Ga5AlN4P2 (space group P3m1), O substituting for N (site 4 of 4), 25% O; r²SCAN; D(E) averaged from about 0.4 eV below to about 0.4 eV above EF: 0.111 states/eV per atom
(1 1 0) Cs3BrI2 surface (space group P4/mmm), 6.3 Å slab; GGA-PBEsol; electron affinity (EA): 1.44 eV
(1 1 0) tetragonal CrB surface (space group I4_1/amd), 5.1 Å slab; GGA-PBEsol (remark: doubtful); D(E) averaged from about 0.2 eV below to about 0.2 eV above EF: 0.758 states/eV per atom
(11-20) CuSi2P3 surface (space group P3m1), 3.7 Å slab; PBE+D4 (remark: doubtful: it includes the strain energy of another functional's geometry); E_surf: 0.70 J/m²
InAlSb2 (space group P-4m2); LDA; bulk modulus K: 52 GPa
Al3GaSb4 (space group P-43m); LDA; calculated electronic band gap: 0.47 eV
Cs2PtCl3F3 (space group Fmm2), neutral Cl on the Pt site, supercell size: 36 atoms, reference: pure elements; r²SCAN (remark: doubtful: the cell's symmetry or starting geometry may have kept it from a lower structure); defect formation enthalpy ΔHf: 5.95 eV
AuInAsCl (space group Pmn21); LDA; calculated electronic band gap: 0.00 eV
HfZr2N3 (space group Immm); GGA-PBEsol; cell length a: 3.207 Å; b lattice parameter: 4.533 Å; lattice parameter c: 9.630 Å; volumetric mass density: 9.560 g/cm³; nearest-neighbor distance averaged over all atoms: 2.252 Å; closest atom–atom distance: 2.237 Å
(10-10) 4H-SiC surface, H-terminated 8.1 Å slab; HSE06@PBE; VBM depth below vacuum: 5.63 eV
NiPtCd2Al8 (space group P2/m); PET-OMat-S (machine-learned potential); E_form: -0.24 eV per atom
Pt2GeSi (space group Pmc21), (010) surface, 6.1 Å film; GGA-PBE; WF: 4.75 eV
AgSnSe2 (space group R-3m), neutral Sn vacancy, 28-atom cell; GGA-PBE; mean radial displacement of the defect's first coordination shell (positive outward): 0.150 Å; maximum host-atom displacement: 0.171 Å
(0 0 1) NaCl-type KH surface, 22.4 Å slab; GGA-PBEsol; VBM depth below vacuum: 3.84 eV
Hf2NbCN2 (space group P3m1); GGA-PBEsol; D(E) averaged from about 0.4 eV below to about 0.4 eV above EF: 0.291 states/eV per atom
ZrPtSi (space group Pnma), (001) surface, 18.8 Å film; GGA-PBEsol; nearest-neighbor distance averaged over all atoms: 2.555 Å; extent of the slab's atomic coordinates along the surface normal: 17.50 Å; closest atom–atom distance: 2.407 Å